Calculated properties

crystal; symmetry; case; theory; energy relative to the unstrained structure [meV per atom]; tension-positive uniaxial stress [GPa]
IrPt₄; I4/m; uniaxial [110] strain of +2%, laterally clamped; MACE-MPA-0 (machine-learned potential); 6.413; 6.414